DFT results

crystal	symmetry	case	method	result
Sr2TiNbO6	I4/m	-1.5% biaxial strain in the (001) plane	MACE-MPA-0 (machine-learned potential)	strain energy E_s 5.354 meV/atom; average in-plane stress (σ_xx + σ_yy)/2 (tensile > 0) -4.503 GPa
YSc2In2N5	R3m	+1% biaxial strain in the (0001) plane	PET-MAD-S 1.6 (machine-learned potential)	strain energy E_s 3.146 meV/atom; average in-plane stress (σ_xx + σ_yy)/2 (tensile > 0) 3.992 GPa
delafossite CuInO2	R-3m	+2% biaxial strain in the (0001) plane	PET-OMat-S+D3(BJ) (machine-learned potential)	strain energy E_s 6.167 meV/atom; average in-plane stress (σ_xx + σ_yy)/2 (tensile > 0) 3.435 GPa
Sc6FeSb2	P-62m	-3% biaxial strain in the (0001) plane	PET-OMAD-S (machine-learned potential)	strain energy E_s 15.19 meV/atom; average in-plane stress (σ_xx + σ_yy)/2 (tensile > 0) -3.939 GPa
NiPtO4	-	nanosheet, +2% biaxial strain in its plane	PET-MAD-S 1.6 (machine-learned potential)	strain energy E_s 9.009 meV/atom; mean in-plane 2D stress (positive = tensile) 2.782 N/m
ordered GaP0.5As0.5	P3m1	-1.5% biaxial strain in the (0001) plane	DFT (PBEsol)	strain energy E_s 5.944 meV/atom; average in-plane stress (σ_xx + σ_yy)/2 (tensile > 0) -2.909 GPa
skutterudite CoAs3	-	+4.5% shear strain between [001] and [110]	MACE-MPA-0 (machine-learned potential)	strain energy E_s 7.120 meV/atom; stress in shear 2.834 GPa
ordered Si0.5Sn0.5	Cm	+1% biaxial strain in the (100) plane	PET-OMAD-S (machine-learned potential)	strain energy E_s 1.917 meV/atom; average in-plane stress (σ_xx + σ_yy)/2 (tensile > 0) 1.114 GPa